Task: estimate the r2SCAN+rVV10 result for the (112) surface of Nb-Mo-Re compound NbMo2Re in Immm, No. 71.
Answer: surface energy 3.30 J/m2

Q: What does r2SCAN give for the (103) surface of Ba-Pt-Sn compound BaPtSn3 in I4mm, No. 107?
A: The surface energy is 0.71 J/m2.

Q: What does r2SCAN+rVV10 give for the (101) surface of CaNiGe3 in I4mm (no spin)?
A: The surface energy is 1.13 J/m2.

Task: estimate the r2SCAN result for the (01-12) surface of magnesium thorium nitride Mg2ThN2 in P-3m1, No. 164.
Answer: surface energy 0.73 J/m2

Task: estimate the PBE result for the (101) surface of La-Ir-Ga compound LaIr2Ga2 in P4/nmm, No. 129.
Answer: surface energy 1.29 J/m2

Task: estimate the r2SCAN+rVV10 result for the (010) surface of rubidium indium bromide RbIn3Br4 in P-1, No. 2.
Answer: surface energy 0.18 J/m2

Task: estimate the r2SCAN result for the (11-20) surface of Ac-Mg-Ni-Zn compound Ac3Mg3Ni2Zn in P-62m, No. 189 (another termination, nonmagnetic calculation).
Answer: surface energy 0.88 J/m2

Q: What does r2SCAN+rVV10 give for the (301) surface of strontium indium nitride Sr2InN in Pmma, No. 51?
A: The surface energy is 0.62 J/m2.

Task: estimate the PBE result for the beta-MoGe2 (101) surface in I4/mmm, No. 139.
Answer: surface energy 1.51 J/m2

Task: estimate the r2SCAN result for the (0001) surface of La2Os2Cl in P-6m2 (another cut).
Answer: surface energy 0.37 J/m2

Q: What does r2SCAN+rVV10 give for the (0001) surface of thallium hafnium selenide TlHfSe2 in R-3m, No. 166?
A: The surface energy is 0.32 J/m2.

Q: What does PBE give for the (001) surface of cesium platinum germanide CsPt2Ge2 in Fmmm, No. 69?
A: The surface energy is 0.22 J/m2.

Q: What does r2SCAN give for the (0001) surface of actinium thorium nitride AcThN2 in R-3m, No. 166?
A: The surface energy is 1.14 J/m2.

Q: What does r2SCAN give for the (111) surface of fluorite-type CuAl2 in Fm-3m?
A: The surface energy is 1.42 J/m2.

Task: estimate the r2SCAN result for the (10-13) surface of Pd-Zr-Al compound Pd2ZrAl in P63/mmc, No. 194.
Answer: surface energy 1.77 J/m2

Q: What does r2SCAN give for the (112) surface of PdPt4SnP in P4/mmm?
A: The surface energy is 1.17 J/m2.